Computed values

- α-quartz SiO2 (P3221), Mg on Si's site next to interstitial H, charge -1, C1 symmetry, local vibrational mode: the 2nd highest of 3, a bend or wag of H across its bond to O, in a phonon gap: r2SCAN kinetic energy distribution (KED) fraction for the H atom in the defect 0.75, fractional contribution to the mode kinetic energy from an O atom in the neighbourhood of the defect 0.05, normalized kinetic energy distribution (KED) weight in the mode for a neighboring O atom 0.98 Å away from the defect's H 0.04, fractional contribution to the mode kinetic energy from a Si atom in the neighbourhood of the defect 0.03, angle between the c axis and the displacement of the defect H atom 83 deg
- product complex in the TaF4 + SiH3F abstraction channel of the gas-phase TaF5 + SiH3 reaction, multiplicity = 2: PW6B95-D3(BJ)//ωB97X-D3(BJ) (remark: not checked against measurements; strong spin-orbit coupling is left out) ΔH(298 K) relative to separated reactants -79.6 kJ mol⁻¹
- diamond cubic Si, Te_Si, total magnetic moment 0 μB for q = +2 and 1 μB for q = +1: r2SCAN (remark: this method missed its lab check) (2+/+) thermodynamic transition level above the valence band edge 0.39 eV, (2+/+) thermodynamic transition level below the conduction band edge 0.38 eV; vs experimental value: Si (Fd-3m): defect level above the valence band = 0.73 eV (for Te, double donor, Te+/Te2+ (A-center), optical threshold, approximate, photo-ESR), defect level below the conduction band = 199 meV, or 0.199 eV (for Te, double donor, neutral state D0 (0/+), substitutional)
- Al/Rh-terminated RhAl(110) with adsorbed Al(C2H5)F2: rev-vdW-DF2 shortest interfacial Al–Rh bond, adsorbate Al to surface Rh 2.47 Å, shortest Al_ads–Al_surf distance 2.87 Å, shortest interfacial F–Al bond, adsorbate F to surface Al 1.91 Å, aluminum–carbon bond length in the adsorbate 1.96 Å, adsorbate C–C bond length 1.54 Å, longest Al-F bond length in the adsorbate 1.84 Å
- aqueous cleavage of the Si-N bond of Si(OH)2-NH in the ring Si(OH)2NH(SiH2NH)3 (a cluster model of silicon nitride) by F⁻, associative attack at 1 molar etchant, with 3 more water molecules included explicitly: LC-ωPBE-D3(BJ)/SMD//B3LYP-D4 (remark: this method missed its lab check; ωB97M-V's Si-N barriers are far below those from measured etch rates) overall free-energy barrier ΔG‡ (25 °C, largest climb from the reactants or any earlier minimum) 82.6 kJ mol⁻¹, log10 of the pseudo-first-order Eyring rate constant per bond in s⁻¹ at 25 °C and 1 mol/L etchant -1.7
- alpha-phase Al2O3 with a clean exposed (0001) plane, ordered monolayer of the carboxylic acid C3H6O2 (R-COOH → RCOO* + H*, R = ethyl, H* on a surface anion), 3.41 molecules/nm², 2 per cell: rev-vdW-DF2 (remark: a surface atom has sunk, which raises the work function, and another form may be as low) average number of bonds formed with the substrate 1 per molecule, bond length ⟨r(O_mol–Al_surf)⟩ 1.79 Å
- aqueous cleavage of the Si-F bond of Si(OSiH3)2(OH)-F (a cluster model of fluorinated SiO2) by acid hydrolysis with H3O⁺, associative attack at 1 molar etchant, with 3 more water molecules included explicitly: ωB97M-V/SMD//B3LYP-D4 (remark: this method missed its lab check; probably too high, as the hydronium must stay beside the bond) Gibbs energy change ΔG for forming the prereaction complex from the separated reactants at 25 °C 38.1 kJ mol⁻¹, activation free energy from the separated reactants to the first transition state (Si–O bond formation) at 25 °C 65.6 kJ mol⁻¹, Gibbs free energy change for forming the intermediate adduct from the separated reactants at 25 °C 62.7 kJ mol⁻¹, Gibbs energy of the Si–F cleavage/H-transfer transition state TS2 at 25 °C relative to the reactants at infinite separation 91.6 kJ mol⁻¹, free energy of the product complex with respect to the isolated reactants at 25 °C 66.3 kJ mol⁻¹
- amorphous InGaZnO4 quenched at 270 K/ps, O atom (neighbours Ga at 1.83 Å (which has 3 O), In at 2.17 Å (6 O), In at 2.21 Å (5 O), In at 2.21 Å (6 O); 2.88 Å from the defect) at an O vacancy (charge +1; the missing O was bonded to 1 In, 1 Ga and 1 Zn; nearest metals Zn at 1.7 Å, Ga at 2.1 Å, In at 2.5 Å, Ga at 3.2 Å and Ga at 3.5 Å): LAK on r2SCAN geometries (remark: not checked against measurements; a learned potential made the glass; this form is never the stable one in HSE06) isotropic hyperfine interaction constant of the ¹⁷O nucleus -51.8 MHz, principal ¹⁷O HFCC (smallest in magnitude) -39.9 MHz, intermediate-magnitude ¹⁷O A-tensor principal component -40.0 MHz, principal ¹⁷O hyperfine coupling constant of largest magnitude -75.5 MHz